DFT results

| Formula | Case | Theory | Remark | Result |
|---|---|---|---|---|
| Cu diffusion along the Σ3 (111)[1-10] symmetric tilt grain boundary in fcc Rh | - | RPBE | the same calculation in r2SCAN missed its lab check | vacancy-mediated migration barrier of substitutional Cu on Rh sites along [1$\bar{1}$0], as an Cu–vacancy pair 1.38 eV; vacancy-mediated migration barrier of substitutional Cu on Rh sites along [11$\bar{2}$], as an Cu–vacancy pair 1.38 eV |
| interphase-boundary diffusion of Cu along coincidence-matched Rh(111)/Al-terminated α-Al$_{2}$O$_{3}$(0001) | 3:1 supercell match, relative rotation 30°, with the strain (-2.2% and -2.2%) applied to Al$_{2}$O$_{3}$ | RPBE | the same calculation in r2SCAN missed its lab check; an idealized interface; the cell's two interfaces act on each other across the thin layer | vacancy-mediated migration barrier of substitutional Cu on Rh sites along [$\bar{1}$01], as an Cu–vacancy pair 1.37 eV; vacancy-mediated migration barrier of substitutional Cu on Rh sites along [1$\bar{2}$1], as an Cu–vacancy pair 1.37 eV; energy barrier for Cu interstitial or interstitialcy migration along [$\bar{1}$01] 1.12 eV; energy barrier for Cu interstitial or interstitialcy migration along [1$\bar{2}$1] 1.12 eV |